Q: What does RPBE ΔSCF on r2SCAN+rVV10 geometries give for a surface Ru atom (bonded to 9 Ru, and to Cl and W of the adsorbate; 1.1 Å below the adsorbate-free surface's top heavy atom) beside reacted WCl6 (split into Cl4W (on O and Ru) and 2 × Cl (on Ru)) on O-precovered Ru(0001) (0.25 ML, hcp sites, 2×2) (surface coverage 0.99 nm⁻²) (remark: its lab check passed, but had no case like this; other products may be lower)?
A: The core-level Ru 3d5/2 binding energy (from the Fermi level, calibrated to one measured line) is 279.75 eV and the core-level Ru 3d5/2 binding-energy shift (relative to the substrate's own line) is -0.24 eV.